DFT results

Compound; Case; Method; Remark; EA [eV]
Ge1 S2 Se2 Sn1; two-dimensional crystal; MS2; -; 5.52
ordered PbS0.5Se0.5; two-dimensional crystal; PBE; doubtful; 2.89
Ga1 S1; two-dimensional crystal; PBE; -; 3.94
As1 S1 Sb1 Te2; two-dimensional crystal, -1% biaxial strain in its plane; PBE0@PBE; -; 3.59
ScSbSeTe2; sheet; PBEsol; doubtful; 4.67
Mo1 S1 Te1; two-dimensional crystal; HSEsol; doubtful: the step to a band edge, which was taken from another method's bands, may not hold here; 5.27
Ge1 P1; two-dimensional crystal; PBE0@PBE; -; 3.24
S1 Se1 Sn1; two-dimensional crystal; PBE; -; 5.40
Br1 Li1 O4; two-dimensional crystal; LDA; -; 5.31
Br1 Ge1 N1; two-dimensional crystal, on the lattice of SnNBr; HSE06@PBE; -; 6.14
MoSSe; sheet; HSE06; doubtful; 4.37
Bi5 Sb1 Se9; two-dimensional crystal; r2SCAN+D4; -; 5.02
Pt1 S2 Se2 Zr1; two-dimensional crystal; PBE; doubtful; 4.77
Bi1 Sb1 Se1 Te2; two-dimensional crystal; PBE; doubtful; 4.49
Ca1 O4 Sn3; two-dimensional crystal; PBEsol; doubtful; 1.81
Cl2 Co1; two-dimensional crystal, +1.2% biaxial strain in its plane; r2SCAN; -; 5.38
Ga1 Te1; two-dimensional crystal, +1.5% uniaxial strain in its plane, at right angles to a shortest lattice vector; r2SCAN; -; 3.77
PbBr2; sheet; r2SCAN; -; 4.11
ordered Bi2Se1.5Te1.5; two-dimensional crystal; revPBE+D3(BJ); -; 4.53
ordered GeS1.5Se0.5; two-dimensional crystal, on the lattice of Sn2S3Se; PBEsol; doubtful; 5.96
H1 O3 P1 Sn1; two-dimensional crystal, +2.25% uniaxial strain in its plane, at right angles to a shortest lattice vector, other dimensions held; HSE06@PBE; -; 1.62
ordered Hg0.5Zn0.5Cl2; two-dimensional crystal, +0.75% uniaxial strain in its plane, at right angles to a shortest lattice vector; HSE06@PBE; -; 4.62
PdSeO3; sheet; HSE06; -; 3.55
ordered GaSe0.25S0.75; two-dimensional crystal, +0.8% uniaxial strain in its plane, at right angles to a shortest lattice vector; PBEsol; doubtful; 3.85
GaSe; sheet, on the lattice of GaTe; PBE+D3(BJ); -; 5.21
Bi4 Ge1 Sn1 Te8; two-dimensional crystal, +2.4% biaxial strain in its plane; HSE06@PBE; -; 4.46
Ag1 Cr1 P2 Se6; two-dimensional crystal, +2.4% uniaxial strain in its plane, at right angles to a shortest lattice vector; LDA; -; 4.67
ordered W0.5Mo0.5S2; two-dimensional crystal, +2% uniaxial strain in its plane, at right angles to a shortest lattice vector; PBEsol; -; 4.17
Bi1 Sb1 Sn1 Te4; two-dimensional crystal, +1.5% biaxial strain in its plane; HSE06@PBE; doubtful; 4.36
Bi2 Ge1 Se2 Te2; two-dimensional crystal; HSE06; doubtful; 5.33
Ge2 S5 Sb2; two-dimensional crystal; PBE; -; 4.92
AgP2BiSe6; sheet, -1.5% biaxial strain in its plane; revPBE+D3(BJ); doubtful; 4.12